Computed values

formula & symmetry & system & theory & result \\
\hline
HfTe2 & P-3m1 & neutral Hf vacancy, under -2.4% of biaxial strain in the (0001) plane, 27-atom cell, Hf-rich & rev-vdW-DF2 & formation energy 4.0 eV \\
tetragonal nickel indium phosphide Ni$_{8}$In$_{2}$P & #123 & - & SG4 & density of states within about 0.4 eV of the Fermi level 0.857 states/eV per atom \\
Fe4Pt3Pd & P4/mmm & neutral Pd vacancy, 32-atom cell, from the pure elements & PBEsol & formation energy 2.3 eV \\
monoclinic intermetallic Au$_{7}$Cd$_{2}$Ag & #8 & - & N12 & volume 18 Å³ per atom \\
hexagonal intermetallic CoNi$_{5}$ & #187 & - & PET-OMat-S (machine-learned potential) & elastic constant C44 61.63 GPa; Poisson's ratio (Hill average) 0.316; longitudinal speed of sound in a polycrystal 5.842 km/s; transverse speed of sound in a polycrystal 3.028 km/s; elastic Debye temperature 456.4 K \\
rhombohedral intermetallic RuPt(11$\bar{2}$0) surface & #166 & slab thickness = 5.4 Å & r2SCAN & work function 5.0 eV \\
LiSr2SiO4F & P21/m & Na substituting for Li, 1 in 4 & PBEsol & substitution energy 0.9 eV \\
In2SiS3 & P-1 & - & HSE06 & computed band gap 2.0 eV \\